r²SCAN gives a Si dopant on a Hf site adjacent to the H interstitial in monoclinic hafnium dioxide (charge +1, C1 symmetry, local vibrational mode: the 6th highest of 6, a bend or wag of H across its bond to O) (remark: may lie within the host's longitudinal optical band) an isotope shift of the harmonic wavenumber (¹⁸O in place of ¹⁶O at an O 0.99 Å from the defect's H) of -5.4 cm-1.

r²SCAN gives a substitutional Zn atom adjacent to the H interstitial in diamond cubic elemental silicon (space group Fd-3m) (charge 0, C1 but nearly Cs symmetry, local vibrational mode: the highest of 2, mainly a stretch of Si-H) (remark: a nearby empty level may soften the modes too much; rough, as the stretch pulls hard on its neighbours) an isotope shift of the harmonic wavenumber (D in place of the defect's H) of -651.6 cm-1, a harmonic H/D wavenumber ratio (D in place of the defect's H) of 1.399 and an isotope shift of the harmonic wavenumber (³⁰Si in place of ²⁸Si at a Si 1.49 Å from the defect's H) of -1.6 cm-1.

r²SCAN gives a P dopant on a Si site adjacent to the H interstitial in 4H-carborundum (4H polytype, charge 0, Cs symmetry, local vibrational mode: the 2nd highest of 5) an isotope shift of the harmonic wavenumber (D in place of the defect's H) of -399.6 cm-1 and a harmonic H/D wavenumber ratio (D in place of the defect's H) of 1.364.

r²SCAN gives C on Si's site next to S on O's site in α-quartz SiO2 (space group P3221) (charge +1, C1 symmetry, local vibrational mode: the 2nd highest of 2) (remark: its lab check passed, but had no case like this) an isotope shift of the harmonic wavenumber (¹³C in place of ¹²C at the defect's C) of -38.4 cm-1.

r²SCAN gives a C dopant on an O site adjacent to a Si dopant on an Al site in corundum (aluminium oxide) (charge -1, C1 symmetry, local vibrational mode: the highest of 2, mainly a stretch of Si-C) (remark: its lab check passed, but had no case like this) an isotope shift of the harmonic wavenumber (³⁰Si in place of ²⁸Si at the defect's Si) of -4.0 cm-1 and an isotope shift of the harmonic wavenumber (¹³C in place of ¹²C at the defect's C) of -36.4 cm-1.